Calculated properties

Calculations on half-Heusler TiCoAs with DFT (r2SCAN) yield a G-modulus of 100 GPa, a modulus of elasticity of 253 GPa, a Poisson's ratio ν of 0.26, a density of 7.00 g/cm³, a bulk modulus under hydrostatic loading of 177 GPa and a universal anisotropy index A^U of 0.01.
Calculations on LuFeH5 (Cmcm) with DFT (r2SCAN) yield a B/G of 1.63, a longitudinal elastic wave velocity (v_l) of 4.75 km s⁻¹, a shear-wave speed c_s of 2.76 km s⁻¹, a mean sound velocity v_m of 3.06 km s⁻¹, a Debye temperature θ_D of 469 K and a minimum phonon thermal conductivity of 1.5 W/m·K.
Calculations on monoclinic CoNi2 (Pm) with DFT (r2SCAN) yield a minimum Co–Co interatomic distance of 2.43 Å, a shortest Co–Ni distance of 2.45 Å and a minimum Ni–Ni interatomic distance of 2.45 Å.
Calculations on tetragonal LaNiRhGa2 (P4/nmm) with DFT (r2SCAN) yield a density of states at the Fermi level of 0.64 per eV per atom.
Calculations on CaRuO3 (R-3) with DFT (r2SCAN) yield a Néel temperature of 240 K, a mean-field transition temperature T_MF of 554 K, a Weiss temperature θ_W of -540 K, a spin wave (SW) bandwidth W_SW of 173 meV, a maximum spin-wave velocity of 61 km s⁻¹ and a spin-wave velocity along the slowest direction of 7.2 km s⁻¹. Experimentally, CaRuO3 (perovskite, Pnma) has a Curie-Weiss temperature of -138 K. Experimentally, CaRuO3 (post-perovskite, Cmcm) has a Néel temperature of 270 K.
With DFT (r2SCAN), we obtain for RbRh(SO4)2 (C2/m) a cell volume per atom of 14.1 A^3/atom.
With DFT (r2SCAN), we obtain for monoclinic ordered Mg0.125Zn0.875O (Cm) a m_e* at 9° from a of 0.23 m₀, an electron effective mass along b of 0.24 m₀ and an electron m* at 9° relative to the a–b plane normal of 0.24 m₀.
With DFT (r2SCAN), we obtain for rhombohedral Ba3GeO5 (R3m) an average Bader volume of Ba of 25.8 Å3, an average Bader volume of Ge of 8.6 Å3 and an average Bader volume of O of 17.6 Å3.